First-principles data

When a regular O atom near the interface of amorphous Al2O3 on β-Ga2O3(-201) (5.0 Å into the amorphous Al2O3 from interface 1, total charge +1, reaction: O-H → H on another O, sought towards the channel's middle) is calculated with r²SCAN (remark: one path at one site in one model; the products have a lower arrangement; only H's modes are counted; not checked against measurements), the zero-point energy contribution to the forward reaction barrier for hydrogen (¹H) is -0.135 eV, the ZPE correction to the forward barrier (D) is -0.096 eV, the ZPE(transition state) − ZPE(final state) for hydrogen is -0.152 eV, the ZPE correction to the reverse activation energy (D) is -0.107 eV, the ZPE correction to ΔE_rxn with ordinary hydrogen (protium) is 0.016 eV and the ZPE correction to the reaction energy (D) is 0.012 eV.
When a Si DB (back bonds: 2 Ge, 1 Si) near the HfO2/SiO2/Si0.75Ge0.25(001) interface (Si0.75Ge0.25 pseudomorphic to Si) (0.6 Å into the Si0.75Ge0.25 from interface 4, the lower (001) face of Si0.75Ge0.25 against SiO2, total charge +1, reaction: Si-H + H in a bond of the channel → bare Si + H2) is calculated with r²SCAN (remark: one path at one site in one model; a lower spin state wasn't relaxed; only H's modes are counted; the same calculation in HSE06 missed its lab check), the zero-point energy contribution to the forward reaction barrier for hydrogen (¹H) is -0.082 eV, the ZPE correction to the forward barrier (D) is -0.058 eV, the ZPE(transition state) − ZPE(final state) for hydrogen is -0.029 eV, the ZPE correction to the reverse activation energy (D) is -0.020 eV, the ZPE correction to ΔE_rxn with ordinary hydrogen (protium) is -0.054 eV and the ZPE correction to the reaction energy (D) is -0.038 eV.
When an O vacancy close to the o-Hf0.5Zr0.5O2(100)/a-SiO2 heterointerface (1.8 Å into the orthorhombic Hf0.5Zr0.5O2 from interface 1, total charge 0, reaction: the O vacancy + H2 → 2 H on its cations) is calculated with r²SCAN (remark: one path at one site in one model; only H's modes are counted; not checked against measurements), the zero-point energy contribution to the forward reaction barrier for hydrogen (¹H) is 0.001 eV, the ZPE correction to the forward barrier (D) is 0.001 eV, the ZPE(transition state) − ZPE(final state) for hydrogen is -0.021 eV, the ZPE correction to the reverse activation energy (D) is -0.015 eV, the ZPE correction to ΔE_rxn with ordinary hydrogen (protium) is 0.022 eV and the ZPE correction to the reaction energy (D) is 0.016 eV.
When an O vacancy near the amorphous-Al2O3/bixbyite-In2O3(001) interface (0.0 Å into the amorphous Al2O3 from interface 2, total charge 0, reaction: the O vacancy + H2 → 2 H on its cations) is calculated with r²SCAN (remark: one path at one site in one model; only H's modes are counted; not checked against measurements), the zero-point energy contribution to the forward reaction barrier for hydrogen (¹H) is -0.132 eV, the ZPE correction to the forward barrier (D) is -0.093 eV, the ZPE(transition state) − ZPE(final state) for hydrogen is -0.076 eV, the ZPE correction to the reverse activation energy (D) is -0.054 eV, the ZPE correction to ΔE_rxn with ordinary hydrogen (protium) is -0.056 eV and the ZPE correction to the reaction energy (D) is -0.040 eV.
When V_O near the Si4O5N2/Si(001) interface (0.3 Å into the amorphous Si4O5N2 from interface 1, total charge 0, reaction: Si-Si + HCl → Si-Cl + H-Si) is calculated with r²SCAN (remark: one path at one site in one model; only H's modes are counted; not checked against measurements), the zero-point energy contribution to the forward reaction barrier for hydrogen (¹H) is -0.088 eV, the ZPE correction to the forward barrier (D) is -0.062 eV, the ZPE(transition state) − ZPE(final state) for hydrogen is -0.106 eV, the ZPE correction to the reverse activation energy (D) is -0.075 eV, the ZPE correction to ΔE_rxn with ordinary hydrogen (protium) is 0.018 eV and the ZPE correction to the reaction energy (D) is 0.013 eV.
When non-defect Hf-O bond near the interface of a-InGaZnO4 covered by a-HfO2 (2.4 Å into the amorphous HfO2 from interface 1, total charge 0, reaction: among the atoms of Hf-O + H2, a step that breaks O-H, Hf-H, Hf-O, Hf-H, Hf-O, Hf-O, Hf-O and Hf-O and forms Zn-O, O-Hf, O-H, Hf-O, Hf-O, Hf-O and O-H) is calculated with r²SCAN (remark: one path at one site in one model; a more direct path may be much lower; an end point may not be fully relaxed; more than one step, with one saddle converged; only H's modes are counted; not checked against measurements), the zero-point energy contribution to the forward reaction barrier for hydrogen (¹H) is -0.142 eV, the ZPE correction to the forward barrier (D) is -0.101 eV, the ZPE(transition state) − ZPE(final state) for hydrogen is -0.229 eV, the ZPE correction to the reverse activation energy (D) is -0.162 eV, the ZPE correction to ΔE_rxn with ordinary hydrogen (protium) is 0.087 eV and the ZPE correction to the reaction energy (D) is 0.061 eV.
When an N dangling bond bonded to two Si and one Ga, close to the interface of Si3N4 on polar Al0.25Ga0.75N faces (1.4 Å into the amorphous Si3N4 from interface 1, the metal face, (0001), of Al0.25Ga0.75N against Si3N4, total charge +1, reaction: N-H + H on an anion → bare N + H2) is calculated with r²SCAN (remark: one path at one site in one model; a lower spin state wasn't relaxed; only H's modes are counted; not checked against measurements), the zero-point energy contribution to the forward reaction barrier for hydrogen (¹H) is -0.261 eV, the ZPE correction to the forward barrier (D) is -0.185 eV, the ZPE(transition state) − ZPE(final state) for hydrogen is -0.025 eV, the ZPE correction to the reverse activation energy (D) is -0.018 eV, the ZPE correction to ΔE_rxn with ordinary hydrogen (protium) is -0.236 eV and the ZPE correction to the reaction energy (D) is -0.167 eV.
When the •Si≡Si3 defect near the Al2O3/Si(001) interface (0.9 Å into the Si from interface 1, the upper (001) face of Si against Al2O3, total charge 0, reaction: Si• + NH3 → Si-NH2 + H) is calculated with r²SCAN (remark: one path at one site in one model; the bonds that change differ from those named; the released atom ends up bonded, not free; only H's modes are counted; not checked against measurements), the zero-point energy contribution to the forward reaction barrier for hydrogen (¹H) is -0.239 eV, the ZPE correction to the forward barrier (D) is -0.169 eV, the ZPE(transition state) − ZPE(final state) for hydrogen is -0.126 eV, the ZPE correction to the reverse activation energy (D) is -0.089 eV, the ZPE correction to ΔE_rxn with ordinary hydrogen (protium) is -0.113 eV and the ZPE correction to the reaction energy (D) is -0.080 eV.
We ran r²SCAN on the •Ge≡Ge3 defect near the Al2O3/Ge(001) interface (0.7 Å into the Ge from interface 1, the upper (001) face of Ge against Al2O3, total charge 0, reaction: Ge-H → bare Ge + H in a nearby bond) (remark: one path at one site in one model; the bonds that change differ from those named; may include a change elsewhere in the stack; more than one step, with one saddle converged; only H's modes are counted; not checked against measurements) and found that its zero-point energy contribution to the forward reaction barrier for hydrogen (¹H) is -0.077 eV, its ZPE correction to the forward barrier (D) is -0.054 eV, its ZPE(transition state) − ZPE(final state) for hydrogen is -0.076 eV, its ZPE correction to the reverse activation energy (D) is -0.054 eV, its ZPE correction to ΔE_rxn with ordinary hydrogen (protium) is 0.000 eV and its ZPE correction to the reaction energy (D) is 0.000 eV.
When an N vacancy near the interface of Si3N4 on Si(001) (3.7 Å into the amorphous Si3N4 from interface 1, total charge +2, reaction: H in the N vacancy → the vacancy + H on a nearby anion) is calculated with r²SCAN (remark: one path at one site in one model; more than one step, with one saddle converged; the products have a lower arrangement; only H's modes are counted; not checked against measurements), the zero-point energy contribution to the forward reaction barrier for hydrogen (¹H) is -0.082 eV, the ZPE correction to the forward barrier (D) is -0.058 eV, the ZPE(transition state) − ZPE(final state) for hydrogen is -0.152 eV, the ZPE correction to the reverse activation energy (D) is -0.108 eV, the ZPE correction to ΔE_rxn with ordinary hydrogen (protium) is 0.071 eV and the ZPE correction to the reaction energy (D) is 0.050 eV.
When near-interfacial V_O in an amorphous Al2O3/InGa3Zn2O8 bilayer, both layers amorphous (0.4 Å into the amorphous Al2O3 from interface 2, total charge +2, reaction: H in the O vacancy + H on a nearby anion → the vacancy + H2) is calculated with r²SCAN (remark: one path at one site in one model; the H2 is bound to the site; an end point may not be fully relaxed; a doubtful saddle; no saddle lies above both ends; more than one step, with one saddle converged; the path dips below its start; the reactants have a lower arrangement; only H's modes are counted; not checked against measurements), the zero-point energy contribution to the forward reaction barrier for hydrogen (¹H) is -0.058 eV, the ZPE correction to the forward barrier (D) is -0.041 eV, the ZPE(transition state) − ZPE(final state) for hydrogen is 0.000 eV, the ZPE correction to the reverse activation energy (D) is 0.000 eV, the ZPE correction to ΔE_rxn with ordinary hydrogen (protium) is -0.058 eV and the ZPE correction to the reaction energy (D) is -0.041 eV.
When Si dangling bond with two Si and one O back bonds near the Si(001)/HfO2 interface (0.6 Å into the Si from interface 2, the lower (001) face of Si against HfO2, total charge 0, reaction: Si-H + H′2 → Si-H′ + HH′) is calculated with r²SCAN (remark: one path at one site in one model; the reactants have a lower arrangement; the products have a lower arrangement; only H's modes are counted; the same calculation in HSE06 missed its lab check), the zero-point energy contribution to the forward reaction barrier for hydrogen (¹H) is -0.046 eV, the ZPE correction to the forward barrier (D) is -0.033 eV, the ZPE(transition state) − ZPE(final state) for hydrogen is -0.111 eV, the ZPE correction to the reverse activation energy (D) is -0.078 eV, the ZPE correction to ΔE_rxn with ordinary hydrogen (protium) is 0.064 eV and the ZPE correction to the reaction energy (D) is 0.046 eV.
When a regular Al-O bond near the interface of amorphous ZrO2 on amorphous Al2O3 (1.0 Å into the amorphous Al2O3 from interface 1, total charge 0, reaction: Al-O + H2 → Al-H + H-O) is calculated with r²SCAN (remark: one path at one site in one model; only H's modes are counted, with one too many at the saddle; not checked against measurements), the zero-point energy contribution to the forward reaction barrier for hydrogen (¹H) is -0.033 eV, the ZPE correction to the forward barrier (D) is -0.023 eV, the ZPE(transition state) − ZPE(final state) for hydrogen is -0.041 eV, the ZPE correction to the reverse activation energy (D) is -0.029 eV, the ZPE correction to ΔE_rxn with ordinary hydrogen (protium) is 0.008 eV and the ZPE correction to the reaction energy (D) is 0.006 eV.
When regular O site near the interface between amorphous In3GaZn2O8 and amorphous HfO2 on top of it (0.7 Å into the amorphous In3GaZn2O8 from interface 2, total charge +1, reaction: O-H → H on another O, sought towards the channel's middle) is calculated with r²SCAN (remark: one path at one site in one model; the end is hardly a minimum; only H's modes are counted, with one too many at the saddle; not checked against measurements), the zero-point energy contribution to the forward reaction barrier for hydrogen (¹H) is -0.092 eV, the ZPE correction to the forward barrier (D) is -0.065 eV, the ZPE(transition state) − ZPE(final state) for hydrogen is -0.080 eV, the ZPE correction to the reverse activation energy (D) is -0.057 eV, the ZPE correction to ΔE_rxn with ordinary hydrogen (protium) is -0.012 eV and the ZPE correction to the reaction energy (D) is -0.009 eV.
When a Si dangling bond backed by two Si and one O near the SiO2/Si0.75Ge0.25(001) interface, with the Si0.75Ge0.25 strained to Si (0.7 Å into the Si0.75Ge0.25 from interface 2, total charge 0, reaction: Si-H → H in one of that atom's back bonds) is calculated with r²SCAN (remark: one path at one site in one model; the end is hardly a minimum; only H's modes are counted, with one too many at the saddle; the same calculation in HSE06 missed its lab check), the zero-point energy contribution to the forward reaction barrier for hydrogen (¹H) is -0.051 eV, the ZPE correction to the forward barrier (D) is -0.036 eV, the ZPE(transition state) − ZPE(final state) for hydrogen is -0.009 eV, the ZPE correction to the reverse activation energy (D) is -0.007 eV, the ZPE correction to ΔE_rxn with ordinary hydrogen (protium) is -0.041 eV and the ZPE correction to the reaction energy (D) is -0.029 eV.
When a Ge dangling bond back-bonded to three O atoms near the GeO2/Ge(001) interface (3.7 Å into the amorphous GeO2 from interface 2, total charge 0, reaction: Ge• + NH3 → Ge-NH2 + H) is calculated with r²SCAN (remark: one path at one site in one model; the bonds that change differ from those named; an end point may not be fully relaxed; the end is hardly a minimum; the reactants have a lower arrangement; the products have a lower arrangement; only H's modes are counted, with one too many at the saddle; not checked against measurements), the zero-point energy contribution to the forward reaction barrier for hydrogen (¹H) is -0.263 eV, the ZPE correction to the forward barrier (D) is -0.186 eV, the ZPE(transition state) − ZPE(final state) for hydrogen is -0.011 eV, the ZPE correction to the reverse activation energy (D) is -0.008 eV, the ZPE correction to ΔE_rxn with ordinary hydrogen (protium) is -0.252 eV and the ZPE correction to the reaction energy (D) is -0.178 eV.